[MS0] Cd3S2Se (space group #186), neutral F_i defect, 36-atom cell, μi = μi(pure element) (remark: doubtful: it includes the strain energy of another functional's geometry): formation energy = -1.1 eV
[DFT-HSE06] ScAg8 (space group #139), neutral Sc_i defect, in the silver-rich limit, using a cell of 27 atoms (remark: doubtful: it includes the strain energy of another functional's geometry): formation energy = 4.9 eV
[DFT-PBEsol] BaMg2Au2 (space group #139), neutral V_Au defect, 25-atom cell, μi = μi(pure element): formation energy = 1.6 eV
[optB88-vdW] Sc5Cu2 (space group C2/c), neutral Cu vacancy, 28-atom cell, Sc-rich (remark: doubtful: it includes the strain energy of another functional's geometry): formation energy = 0.9 eV
[BLYP] LaAuO3 (space group #11), neutral V_O defect (4-fold site), 30-atom cell, μi = μi(pure element) (remark: doubtful: it includes the strain energy of another functional's geometry): formation energy = 2.1 eV
[r2SCAN+D3(BJ)-ATM] BaCaSbBr (space group #166), neutral V_Ca defect, 32-atom cell, μi = μi(pure element) (remark: doubtful: it includes the strain energy of another functional's geometry): formation energy = 4.4 eV
[vdW-DF-cx] Ir7In (space group Fm-3m), neutral Ir vacancy (next to 2 In and 10 Ir), 32-atom cell, Ir-rich (remark: doubtful: it includes the strain energy of another functional's geometry): formation energy = 2.1 eV
[DFT-r2SCAN] Ni4CuIn (space group #216), neutral O_i defect, 24-atom cell, μi = μi(pure element) (remark: not the ground state; doubtful): formation energy = -0.5 eV